DFT results

We ran HSE06 on r2SCAN+rVV10 geometries on vacancy-compensated Ge-doped Zn0.67Mg0.33O in the layered hexagonal phase, kept flat, with 4.17% Ge and 4.17% vacancies per cation site (zero external stress, random alloy modelled by one Zn28Mg16Ge2O48 SQS) (remark: not checked against measurements) and found that its VBO vs. wurtzite phase, anion-site alignment is 0.01 eV and its E_CBM − E_CBM(wurtzite), aligned at the anions is 0.07 eV.
We ran ωB97M-V/SMD//B3LYP-D4 on the aqueous cleavage of the Ge-Si bond of GeH3-SiH3 (a cluster model of SiGe) by F⁻ with NH4⁺ (3 further explicit waters, etchant at 1 mol/L, its parts already together, an alternative to the lowest path found, direct path with no adduct) (remark: this method missed its lab check; rough, as a constrained structure stands in for a saddle; ωB97M-V's barriers for Ge and SiGe are far above those from measured etch rates) and found that its effective activation Gibbs energy at 25 °C (maximum rise above the lowest preceding minimum, reactants included) is 171.8 kJ mol⁻¹.
We ran HSE06 on r2SCAN+rVV10 geometries on AlN:Ca,Si (16.7 and 16.7 cat%, respectively), layered hexagonal structure with the layers fixed flat (on a wurtzite-phase (0001) template at +1% epitaxial strain, single quasirandom Al32Ca8Si8N48 supercell) (remark: not checked against measurements) and found that its valence band maximum relative to that of the wurtzite film, aligned at the anions is 0.30 eV and its E_CBM − E_CBM(wurtzite film), aligned at the anions is 0.41 eV.
We ran PBEsol on rescaled r2SCAN geometries on the Si-O pair (Si on Cu's site and interstitial O) in CuAl2 in I4/mcm (θ phase structure, 96-site supercell, 3.09 Å apart, sharing 2 host neighbours, O beside 4 Al) (remark: not checked against measurements; the lone Si has another site of nearly the same energy) and found that its binding energy of the complex (positive if association is favoured) is -0.001 eV.
When Zr(NMe2)4 adsorbed on α-cristobalite SiO2(101) with 4.9 F per nm² (coverage 0.61 per nm², reacted: split into ZrC6H18N3F (with F from the surface, on O and Si) and C2H6N (on Si), 1 Zr-N bond opened) is calculated with r2SCAN+rVV10 (remark: not checked against measurements; other products may be lower), the energy change on reactive adsorption of the gas-phase molecule (negative if exothermic) is -1.33 eV.
When the reaction Br(surface) + HF(g) → F(surface) + HBr(g) on Si(100)-(2×1):Br (one Br on each dimer atom) with 0.8 Br per nm² replaced by F (in-plane supercell area: 1.18 nm2) is calculated with RPA@PBEsol//r2SCAN+rVV10 (remark: r2SCAN+rVV10 missed its lab check on metals), the average reaction energy from zero to this coverage is -0.09 eV.
When a surface Pt atom (bonded to H and 9 Pt; level with the adsorbate-free surface's top heavy atom; one of 3 alike) beside adsorbed atomic H on clean Pt(111) (adsorbed at an areal density of 0.94/nm²) is calculated with r2SCAN ΔSCF on r2SCAN+rVV10 geometries, the Pt 4f7/2 BE (vs. E_F, one-point calibration to experiment) is 70.85 eV, the Pt 4f7/2 CLS relative to the substrate component is -0.21 eV, the initial-state component of the Pt 4f7/2 binding energy shift with respect to the substrate line is -0.42 eV and the final-state (screening) contribution to the Pt 4f7/2 binding energy shift from the substrate line is 0.21 eV.
We ran B3LYP-D4/C-PCM on the second transition state in the aqueous cleavage of the Ti-N bond of TiF3-NHTi(OH)3 (a cluster model of the oxidised surface of a nitride of Ti) by HF2⁻ (3 further explicit waters, etchant at 1 mol/L, a path on which the metal first binds the new group; at this point: Ti-N breaks) and found that its internuclear distance of the scissile Ti–N bond to the leaving group is 3.128 Å and its magnitude of the imaginary wavenumber is 62 cm-1.
We ran r²SCAN on vanadium (V, which isn't a vacancy) on Al's site in alpha-Al2O3 in R-3c (net spin 0 μB at charge +2 and 1 μB at charge +1) (remark: such values missed their lab check) and found that its emission FWHM at 0 K for electron capture in charge state +2 is 0.74 eV.
When cleavage along a (0001) plane doped with Cu at Ru sites in Ru in P6_3/mmc (Cu at the cleaved surface after relaxation, Cu areal density 5.26 nm⁻², i.e. 1 per 3 in-plane primitive cells, uncharged cell, interlayer spacing 2.13 Å at the cut) is calculated with r²SCAN, the workfunction (of the face with Cu) is 4.9 eV.
When I* on Ir(111) with 7.8 pre-adsorbed Cl* per nm² (periodic surface cell of 1.03 square nanometres) is calculated with rev-vdW-DF2 (remark: the layer rearranges into a higher form than its reference, and a lower one may exist; the search may have missed a lower arrangement of the layer), the q_ads (Bader) is 0.17 e, the change in surface work function after adsorption is -0.23 eV and the highest-frequency harmonic mode of the adsorbate is 132 cm-1.
We ran LAK + Landauer transport on Cu at the Σ3 (111)[1-10] symmetric tilt grain boundary (coherent twin) in fcc Al (substituting for Al, 1.21 solute atoms per nm²) (remark: the same calculation in r2SCAN missed its lab check on pure metals' clean boundaries; the solute hardly binds there; the solute's site lies off the boundary plane; the functionals differ widely on the added resistance; may not be converged) and found that its RA_doped − RA_clean is -0.014 fΩ m², its specific resistance (resistance × area) is 0.121 fΩ m², its mean probability of electron backscattering at the interface is 14.2 % and its areal Landauer conductance is 1.176 ×10¹⁵ S/m².
When the reaction Ga(acnac)3* → Ga vacancy + Ga(acnac)3(g) (acnac = 4-iminopent-2-en-2-olate) at a top Ga atom (originally bonded to 3 F and 2 O) on fluorinated β-Ga2O3(010), with 11.6 F per nm² (1.37 nm² cell) is calculated with rev-vdW-DF2//r2SCAN+rVV10 (remark: not checked against measurements; a state may be metastable; the surface is metastable, as it has a lower form), the etch product desorption energy is 5.25 eV.
We ran PW6B95-D3(BJ)//ωB97X-D3(BJ) on the product complex of the gas-phase reaction CoCp(CO)2 + SiH(OSiH3)3 → CoH(CO)2 + Si(OSiH3)3(cyclo[CHCHCHCHCH]) (singlet; second reactant: a molecular model of a hydride; surface modeled: silica) (remark: not checked against measurements) and found that its H_rel (298 K, separated reactants as zero) is 77.0 kJ mol⁻¹.
We ran HSE06 on a regular Zn atom (as a self-trapping site) near the interface of amorphous Al2O3 on amorphous InGaZn4O7 (3.5 Å into the amorphous InGaZn4O7 from interface 2, at a site bonded to 4 O, Fermi level at the VBM of amorphous InGaZn4O7) (remark: one site in one model; not checked against measurements) and found that its E_form in charge state q = 0, referenced to the as-built neutral configuration is 0.00 eV.
When the splitting of SiI2N(CH3)2* into N(CH3)2* and SiI2* on the scandium/silicon-terminated (010) face of ScSi (c the shortest axis, b the longest) is calculated with harmonic transition-state theory on rev-vdW-DF2 (remark: this method missed its lab check on barriers; a reactant or product has no intact minimum; further bonds break past the saddle), the base-10 logarithm of the forward reaction rate constant in s⁻¹ at 200 °C is 5.9, the base-10 logarithm of the forward reaction rate constant in s⁻¹ at 300 °C is 7.2 and the base-10 logarithm of the forward reaction rate constant in s⁻¹ at 400 °C is 8.2.